First-principles data

GaSn4I6Br3Cl4 [P-3], (0001) surface; HSE06, with the vacuum from r²SCAN+rVV10; electron affinity χ of the lowest-energy surface calculated with HSE06: 5.63 eV
Cl6 Hf1 Li2(0001) surface [No. 162]; HSE06, with the vacuum from r²SCAN+rVV10; electron affinity χ of the lowest-energy surface calculated with HSE06: 4.02 eV